Simulation summary

Calculations on gallium incorporated on the aluminum sublattice (Ga_Al) in A15 AlNb3 (doped with 25% gallium) with HSE (remark: doubtful: the cells may differ in a second way, such as a distortion that only some of them made, so their differences needn't come from the stated change) yield a density of states N(E) averaged over approximately E_F ± 0.4 eV of 0.950 states/eV per atom. With LDA, we obtain for neutral gallium on the iridium site (Ga_Ir) (9-fold site) in GaIr4Y4 (#12) (calculated in a cell of 27 atoms) a density of states N(E) averaged over approximately E_F ± 0.4 eV of 0.641 states/eV per atom. Calculations on As substituting for Se in stannite Cu2CdSnSe4 (I-42m) (1 in 16) with r²SCAN+D3(BJ) (remark: doubtful: it includes the strain energy of another functional's geometry) yield a ΔE_sub of 1.08 eV. With HSE, we obtain for a film, in (001) orientation, of Pb2O3 (about 9 Å thick, with silicon in place of the outermost lead) an E_vac − E_VBM of 6.08 eV. With MS0, we obtain for indium incorporated on the zinc sublattice (In_Zn) (9-fold site) in Zn5Rh2La (#71) (site fraction 1/20) (remark: doubtful: it includes the strain energy of another functional's geometry) a ΔE_sub of -0.08 eV. With TM, we obtain for silver incorporated on the magnesium sublattice (Ag_Mg) in GaAuMg2Sr (#107) (site fraction 1/10) (remark: doubtful: it includes the strain energy of another functional's geometry) a ΔE_sub of 0.26 eV. Calculations on a (100) film of HfMo2Ga2 (about 10 Å thick (on the ordered crystal's own axes), with Sn for the outermost Ga) with HSE yield a density of states N(E) averaged over approximately E_F ± 0.2 eV of 0.469 states/eV per atom. With r²SCAN, we obtain for nitrogen incorporated on the sulfur sublattice (N_S) (next to 1 Ga and 3 Rh) in GaRh5S8 (#22) (site fraction 1/16) a density of states N(E) averaged over approximately E_F ± 0.4 eV of 0.390 states/eV per atom. With r²SCAN, we obtain for a neutral Ta-on-Mo antisite (next to 4 Mo and 4 Ta) in Ta5Mo3 (Pmm2) (32-atom cell, Mo-rich) an E_form of 0.38 eV. With LDA, we obtain for MoTiHf2N2 (#38) (remark: doubtful: it includes the strain energy of another functional's geometry) a formation energy from the elements of -1.32 eV per atom. With r²SCAN, we obtain for Ga2SiO (#43) (remark: doubtful: a label or description may not fit the structure that was computed) a lattice parameter a of 7.113 angstrom and a unit-cell parameter b of 7.119 angstrom. Calculations on the (11-20) facet of AlInPt2Mg4 (#187) (t_film = 6.7 Å) with HSEsol yield a WF of 4.14 eV. With r²SCAN, we obtain for the (110) facet of B2 AlOs (t_film = 10.6 Å) a density of states N(E) averaged over approximately E_F ± 0.2 eV of 0.854 states/eV per atom. Calculations on the (101) facet of Cu2CoSc3 (#123) (t_film = 9.0 Å) with MS-B86bl yield a WF of 3.29 eV. With mBEEF, we obtain for neutral lithium on the tellurium site (Li_Te) in a sheet of Li2TeI6 (63-atom simulation cell, with respect to the elemental phases) (remark: doubtful: it includes the strain energy of another functional's geometry) an E_form of 0.87 eV. With r²SCAN, we obtain for the (100) facet of PtRb2Te2 (#71) (t_film = 6.0 Å) (remark: doubtful) a WF of 3.40 eV.